With SevenNet-0 (machine-learned potential), we obtain for tetragonal Hf2Ti2BiSb in I4mm a wavenumber of the lowest-lying optical phonon at the Brillouin zone centre (negative if imaginary) of 51.30 cm-1.

Calculations on In_Ag (site 1 of 2) in tetragonal TiAg3Zn12 in P4/mmm (1 out of 6) with r²SCAN+SOC (remark: doubtful: it includes the strain energy of another functional's geometry) yield a ΔE_sub of 0.87 eV.

Calculations on Vac_Te^{×} (site 3 of 4) in monoclinic Zr3TiTe8 in C2/m (24-site supercell) with r²SCAN+SOC yield an electronic density of states near the Fermi level (within about 0.4 eV) of 0.481 states/eV per atom.

Calculations on the (10-10) surface of RhGe4 in P3121 (8.9 Å film) with PET-OMat-S (machine-learned potential) yield a surface energy σ of 0.92 J/m^2.

With r2SCAN, we obtain for a neutral Pd-on-Fe antisite in Fe4RhPd4 in I4/mmm (27-atom cell) an average outward movement of the atoms coordinating the defect site of 0.023 Å and a largest displacement magnitude among host-lattice atoms of 0.158 Å.

Calculations on a sheet of SiTe in Cmc21 (2 layers) with LDA yield a CBM depth below vacuum of 4.20 eV.

With LDA, we obtain for the (100) surface of IrRhNi2 in I-4m2 (5.4 Å film) an electronic density of states near the Fermi level (within about 0.2 eV) of 1.908 states/eV per atom.

Calculations on Ga6Al2Se5S3 in P3m1 with PBEsol+D3 yield a calculated widest band gap in the vicinity of the Fermi level of 0.994 eV and a calculated E_gap (HOMO-LUMO) of 0.994 eV.